First-principles data

formula, case, functional, average number of bonds to the surface [per molecule], average length of the bonds between the molecule's sulfur and surface zinc [angstrom]
adsorbate-free wurtzite-structure ZnO(10-10), "ordered monolayer of the thiol C7H8S (R-SH → RS* + H*, R = benzyl, H* on a surface anion), grafting density 2.39 molecules/nm², 2 per simulation cell", rev-vdW-DF2, 2, 2.41